First-principles data

HfTi2Te5Se in Cc; rev-vdW-DF2; average DOS within approximately ±0.4 eV of the Fermi level 0.498 states/eV per atom; alloy formation enthalpy from the P$\bar{3}$1c parent compounds HfTi$_{2}$Se$_{6}$ and HfTi$_{2}$Te$_{6}$ 4.008 meV per atom
Cu3 Ge1 in P6$_{3}$/mmc; HSE12s; calculated band gap E$_{g}$ 0.00 eV
Fe6 Ge4 Mg1, thin film exposing the (0001) face, about 13 Å thick (on the ordered crystal's own axes), with Si for the outermost Ge; r²SCAN; magnetization M 1.28 μ_B/atom
Mg2SnGeN4 in Pmn21, In substituting for Sn, 1 in 4; r2SCANh; calculated largest spacing between adjacent energy levels near the Fermi level 1.640 eV; net spin magnetic moment per cell 1 μ_B; largest local magnetic moment (spin contribution) 0.560 μ_B